First-principles data

formula & case & theory & remark & result \\
\hline
an O vacancy near the interface of monoclinic ZrO2(001) on amorphous SiO2 & 0.2 Å into the monoclinic ZrO2 from interface 1, total charge 0, reaction: the O vacancy + H2 → 2 H on its cations & HISS & one path at one site in one model; not checked against measurements & forward barrier 0.72 eV; reverse barrier 1.90 eV; reaction energy (final less initial state) -1.18 eV \\
single O vacancy near where Al$_2$O$_3$ meets the As-terminated (001) face of GaAs & 5.9 Å into the amorphous Al2O3 from interface 1, the upper As-terminated (001) face of GaAs against Al2O3, total charge +1, reaction: H in the O vacancy → the vacancy + H on a nearby anion & HSE06 hybrid DFT & one path at one site in one model; may include a change elsewhere in the stack; not checked against measurements & forward barrier 2.63 eV \\
interface-adjacent O vacancy for o-Hf$_{0.5}$Zr$_{0.5}$O$_2$(100) on a-Al$_2$O$_3$ & 5.9 Å into the orthorhombic Hf0.5Zr0.5O2 from interface 1, total charge 0, reaction: among the atoms of the O vacancy + H2, a step that breaks Zr-H and Hf-H and forms Hf-H & r2SCAN meta-GGA & one path at one site in one model; a more direct path may be much lower; the start was held apart, and is no minimum; a doubtful saddle; no saddle lies above both ends; not checked against measurements & forward barrier 0.00 eV \\
V_O near the SiO$_2$/Si$_{0.5}$Ge$_{0.5}$(001) interface, Si$_{0.5}$Ge$_{0.5}$ strained to Si & 5.7 Å into the amorphous SiO2 from interface 1, total charge 0, reaction: Si-Si + H2 → Si-H + H-Si & HSE06 hybrid DFT & one path at one site in one model; the reactants have a lower arrangement; not checked against measurements & forward barrier 1.71 eV; reaction energy (final less initial state) -1.82 eV \\
an N vacancy near the interface of Si3N4 on the polar faces of Al0.25Ga0.75N & 5.9 Å into the Al0.25Ga0.75N from interface 2, the N face, (000-1), of Al0.25Ga0.75N against Si3N4, total charge +1, reaction: the N vacancy + H2 → 2 H on its cations & HISS & one path at one site in one model; the start is hardly a minimum; not checked against measurements & forward barrier 0.00 eV; reaction energy (final less initial state) -2.41 eV \\
regular Si–O bond near the SiO$_2$/Al$_{0.25}$Ga$_{0.75}$N interface on the polar faces & 1.4 Å into the amorphous SiO2 from interface 2, the N face, (000-1), of Al0.25Ga0.75N against SiO2, total charge 0, reaction: Si-O + H2 → Si-H + H-O & r2SCAN+rVV10 & one path at one site in one model; the bonds that change differ from those named; the reactants have a lower arrangement; not checked against measurements & forward barrier 2.93 eV \\
Si dangling bond back-bonded to two N and one O near the Si$_4$O$_5$N$_2$/Si(001) interface & 1.9 Å into the amorphous Si4O5N2 from interface 1, total charge 0, reaction: Si-Cl + H2O → Si-OH + HCl & HISS & one path at one site in one model; more than one step, with one saddle converged; not checked against measurements & forward barrier 1.84 eV; reverse barrier 2.24 eV \\
host Al-O bond close to the interface of an amorphous Al$_2$O$_3$ film on amorphous SiO$_2$ & 0.6 Å into the amorphous Al2O3 from interface 1, total charge 0, reaction: among the atoms of Al-O + HF, a step that breaks Al-O, Al-O, Al-F and O-H and forms Al-F, Al-F, O-H and O-H & HSE06 hybrid DFT & one path at one site in one model; a more direct path may be much lower; not checked against measurements & forward barrier 2.56 eV; reverse barrier 2.26 eV \\